First-principles data

## diamond (Fd-3m) with B on 0.781% of the C sites (1.4×10²¹ cm⁻³), periodic array of neutral dopants, at the undoped r2SCAN lattice, site symmetry -43m
DFT-r2SCAN results
remark: not checked against measurements
average bond length around B: 1.579 Å
displacement of the B atom from its ideal lattice site: 0.00 Å
average nearest-neighbor distance of the replaced atom in the undoped crystal: 1.541 Å

## GaN (space group P63mc) doped with 2.7×10²¹ cm⁻³ B (6.25% of the Ga sublattice), periodic dopant array, charge state q = 0, cell fixed to the undoped r2SCAN lattice, local symmetry 3m
DFT-r2SCAN results
remark: not checked against measurements
average bond length around B: 1.703 Å
minimum nearest-neighbour distance of B: 1.633 Å
longest bond length around B: 1.726 Å
displacement of the B atom from its ideal lattice site: 0.05 Å
average nearest-neighbor distance of the replaced atom in the undoped crystal: 1.948 Å